First-principles data

Formula; Space group; System; Method; Remark; Result
MoO2; Fm-3m; P substituting for O, 1 in 32; HSE; doubtful: it includes the strain energy of another functional's geometry; energy of substitution 7.95 eV
ordered In0.75Ga0.25Te (11-20) surface; R-3m, no. 166; 4.3 Å slab; HISS; -; EA 4.59 eV